Calculated properties

Within DFT-PBEsol, the (101) surface of Ca5Ag4Zn (P4/mmm) (3.6 Å film) is found to have a surface formation energy of 0.8 J/m^2.

The (100) surface of Hg2SeTe (Pmn21) (6.7-Å-thick slab) was studied in mBEEF, where its surface formation energy equals 0.1 J/m^2.

Within DFT-r2SCAN, the (100) surface of NTiV2 (P4/nmm) (9.0-Å-thick slab) is found to have a surface formation energy of 2.9 J/m^2.

The (100) surface of SrCuNiF6 (C2) (5.4 Å film) was studied in DFT-r2SCAN, where its surface formation energy equals 0.5 J/m^2.

Within DFT (LDA), the (11-20) surface of AgHfZn (P-6m2) (11.3-Å-thick slab) (remark: doubtful: it includes the strain energy of another functional's geometry) is found to have a surface formation energy of 2.1 J/m^2.

The (100) surface of Ta5W (Cmmm) (13.8 Å film) was studied in EAM (force field), where its surface formation energy equals 2.1 J/m^2.

Within PET-OMAD-S (machine-learned potential), the (110) surface of CaMg5Y4 (P4/mmm) (10.7-Å-thick slab) is found to have a surface formation energy of 0.8 J/m^2.

The (001) surface of In2O5V (Cmcm) (10.3-Å-thick slab) was studied in DFT-PBEsol, where its surface formation energy equals 0.6 J/m^2.